crystal  system  functional  remark  result
gaseous Cu(CH3CH(CH3)NC(CH2)NCH(CH3)CH3)  -  ωB97X-D3(BJ)  -  dipole moment 0.56 D
alpha-quartz O$_2$Si  fluorine-boron pair ($\mathrm{F_{O}}$–$\mathrm{B_{Si}}$), charge -1, spin 1/2, about C1 symmetry, nucleus: O with 2 Si at 1.61 Å, 3.62 Å from the atom with the most spin  r²SCAN on HSE06 geometries  this charge is never the stable one  quadrupole coupling eQVzz/h of ¹⁷O -5.20 MHz; net spin on the atom (in its Voronoi cell) 0.012 electrons
hydroxylated monoclinic-phase HfO$_2$ ($\bar{1}$11), OH site density 2.3 per nm² terminal plus 2.3 per nm² bridging  reaction O-H* + O-MoO2Cl* → (O)2MoO2* + HCl (later ligand exchange; following O-H* + MoO2Cl2 → O-MoO2Cl* + HCl; the grafted Mo is bonded to two O of the surface), in-plane supercell area 1.31 nm²  rev-vdW-DF2//r²SCAN+rVV10  not checked against measurements; includes a rearrangement after desorption  desorption energy of the gaseous product -1.00 eV
Σ9 (114)[1-10] symmetric tilt grain boundary in bcc W  0 K tensile test along the boundary normal without Poisson contraction, 34-site bicrystal, smallest width 4.5 Å, boundary separation 13 Å, cutoff energy 450 eV, strain referenced to the pristine bicrystal length, tensile positive  RPBE  -  normal stress (at 0% strain) -0.3 GPa; normal stress (at 3% strain) 10.6 GPa; normal stress (at 6% strain) 19.4 GPa; normal stress (at 9% strain) 26.2 GPa; normal stress (at 12% strain) 30.5 GPa; normal stress (at 13.5% strain) 31.2 GPa